DFT results

## orthorhombic Ba$_2$CuO$_3$ [Immm]
r²SCAN results
area of the smallest interface cell matching the SrTiO$_3$(001) substrate to within 2%: 107 Å²
misfit strain for the best simple lattice match to SrTiO$_3$(001): 4.8 %